Simulation summary

Task: estimate the DFT-PBEsol result for the (10-10) face of VMoF6 [#148] (thickness t = 4.5 Å).
Answer: magnetization M 0.6 Bohr magnetons per atom

Q: What does SOGGA give for Sc3Ir2Ga4 [#12] (remark: doubtful: it includes the strain energy of another functional's geometry)?
A: The formation energy per atom is -0.8 eV per atom.

Task: estimate the HISS result for the (110) face of NaBH3 [#2] (thickness t = 11.2 Å).
Answer: electron affinity 0.6 eV

Task: estimate the mBEEF result for Pb substituting for Al (site 2 of 2) in Ga3Al4N7 [C2/m] (1 in 16) (remark: doubtful: it includes the strain energy of another functional's geometry).
Answer: energy of substitution 8.7 eV